Computed values

When Al-doped InAs (F-43m, 6.25% of In sites substituted, 1.1×10²¹ cm⁻³) (periodic array of neutral dopants, at the undoped r2SCAN+rVV10 lattice, no spin-orbit coupling) is calculated with TASK on r2SCAN geometries (remark: not checked against measurements), the ratio of free-carrier concentration in the host bands to dopant concentration is 0.00.
We ran scalar-relativistic ωB97M-V on an isolated neutral Ne–Ru atom pair (lowest electronic state found, relative to the separate atoms) (remark: not checked against measurements) and found that its interaction potential at an internuclear distance of 0.5 Å is 878.0 eV, its interaction potential at an internuclear distance of 0.6 Å is 476.8 eV, its interaction potential at an internuclear distance of 0.7 Å is 273.2 eV, its interaction potential at an internuclear distance of 0.8 Å is 167.0 eV, its interaction potential at an internuclear distance of 0.9 Å is 106.4 eV and its interaction potential at an internuclear distance of 1 Å is 68.89 eV.
We ran LAK on r2SCAN geometries on an O atom (bonded to 3 Ga; 2.75 Å from the defect) at an O vacancy holding two H (charge +2; as one H on metal and a hydroxyl; the missing O was bonded to 2 Ga and 1 Zn; nearest metals Ga at 1.7 Å, Zn at 1.9 Å, Ga at 2.5 Å, Ga at 3.1 Å and In at 3.5 Å) in amorphous indium gallium zinc oxide with an atomic ratio of In:Ga:Zn = 1:3:2 (remark: such values missed their lab check; a learned potential made the glass) and found that its ¹⁷O QCC (C_Q) is 5.15 MHz.
When the initial uptake of dicarbonyl(cyclopentadienyl)(ethyl)ruthenium after the inhibitor bis(dimethylamino)dimethylsilane (100 Pa; a layer with a one-molecule gap in each cell wherever it stays, which leaves SiOCH with none) on bare Cu(111) vs. methylated a-SiO$_{2}$ as a SiOCH model (2.8 nm⁻² Si-CH$_{3}$, 1.4 nm⁻² OH) (precursor at 10 Pa) is calculated with transition-state theory on rev-vdW-DF2//r2SCAN+rVV10 (no better than guessing on published processes) (remark: this method missed its lab check on sticking probabilities; first steps on ideal surfaces, not a film's selectivity; one patch of a glass that a learned potential made; the limits are for a further step that takes 1 s or no time; the slab may have a lower form; this approach missed its lab check on selectivity; uptake on Cu(111) may be too low), the minimum log10 ratio of the uptake rate on Cu(111) to that on SiOCH at 150 °C is 3.9, the minimum log10 ratio of the uptake rate on Cu(111) to that on SiOCH at 250 °C is 2.3, the minimum log10 ratio of the uptake rate on Cu(111) to that on SiOCH at 350 °C is 0.9, the log10(uptake rate on Cu(111) / uptake rate on SiOCH) at 150 °C, upper limit is 10.3, the log10(uptake rate on Cu(111) / uptake rate on SiOCH) at 250 °C, upper limit is 7.4 and the log10(uptake rate on Cu(111) / uptake rate on SiOCH) at 350 °C, upper limit is 5.8.
When Sb in place of one Rh atom 0.8 Å below the Si-terminated MnP-type RhSi(011) surface (axes b < a < c, Sb relaxes off the site) is calculated with BEEF-vdW on rescaled rev-vdW-DF2 geometries (remark: the same calculation in rev-vdW-DF2 missed its lab check on pure metals), the formation energy of substitutional Sb at the Rh site relative to SbH$_{3}$(g) − 3/2 H$_{2}$(g) and Rh(s) is 0.33 eV.
When antisite N on the O sublattice in sinoite (Si$_{2}$N$_{2}$O) (charge 0, spin 1/2, about Cs symmetry) is calculated with PBEsol on HSE06 geometries, the total spin population on the N atoms is 0.96 electrons, the total spin population on the O atoms is 0.02 electrons and the total spin population on the Si atoms is 0.02 electrons.
We ran harmonic transition-state theory on optB88-vdW//rev-vdW-DF2 on the decomposition of adsorbed SiIN(C(CH$_{3}$)(NCH$_{3}$))(CH$_{3}$) to adsorbed N,N'-dimethylacetamidinate and adsorbed SiI over the Co/Si-terminated (100) surface of CoSi (Me-amd: N,N'-dimethylacetamidinate) (remark: the same calculation in rev-vdW-DF2 missed its lab check on barriers; close to its periodic image, so may depend on the cell's size) and found that its log10 k$_{b}$ (s⁻¹ per site, unit coverages) at 300 °C is 6.7.
When the gas-phase dissociation GeH2Me → GeHMe + H is calculated with PBE0-D3(BJ)//ωB97X-D3(BJ) (remark: not checked against measurements), the bond dissociation energy (BDE) at 0 K is 2.39 eV.
When a Ga atom (bonded to 4 O; 3.86 Å from the defect) at interstitial H (charge -1; as a hydroxyl; nearest metals Ga at 2.4 Å, Zn at 2.4 Å, Zn at 2.7 Å, Zn at 3.1 Å and Zn at 3.2 Å) in amorphous Ga-Zn oxide (Ga:Zn = 1:1) is calculated with HSE06 on r2SCAN geometries (remark: such values missed their lab check; a learned potential made the glass; metals trap two of the electrons, and in HSE06 such forms are almost never as stable as charge +1; includes a lasting rearrangement of the glass), the nuclear quadrupole coupling constant C_Q of ⁷¹Ga is 13.7 MHz.
We ran ωB97X-D3(BJ) on gaseous SiFBrI2⁺ (doublet, cation of: bromofluorodiiodosilane) and found that its silicon–fluorine distance is 1.564 Å, its silicon–bromine distance is 2.123 Å, its Si–I distance (center to ligand) is 2.423 Å, its θ(Br–Si–F) is 114 °, its θ(Br–Si–I) is 117 ° and its θ(F–Si–I) is 111 °.
We ran LC-ωPBE-D3(BJ)/SMD//B3LYP-D4 on the Ge(GeH$_{3}$)$_{2}$(OH)–H + HF reaction in water (Ge–H cleavage, germanium cluster model) (3 further explicit waters, etchant at 1 mol/L, an alternative to the lowest path found, associative path) (remark: this method missed its lab check; ωB97M-V's barriers for Ge and SiGe are far above those from measured etch rates) and found that its Δ‡G at 25 °C (greatest increase from the reactants or any preceding local minimum) is 131.2 kJ/mol.
When the close-packed step with a square microfacet (A-step) on the N termination of the (111) surface of TiN (Fm$\bar{3}$m) (unreconstructed, one layer high, from the vicinal (112) surface with terraces 6.9 Å wide, lowest-energy edge termination in PBEsol at midway chemical potentials, whose least coordinated atom is N with 3 neighbours, with 0.33 fewer N atoms per period than the crystal and its terraces would have) is calculated with r2SCAN+rVV10 on rescaled PBEsol geometries (remark: this method missed its lab check; the unreconstructed terrace may be unstable against steps), the step energy per repeat unit at the midpoint of the pure-element chemical potential limits is -588 meV, the ledge energy per unit length at the centre of the chemical potential window set by the pure elements is -196.5 meV/Å, the step formation energy per period in the Ti-rich limit (μ_Ti of pure Ti) is -1270 meV and the step formation energy per period in the N-rich limit (μ_N of pure N) is 94 meV.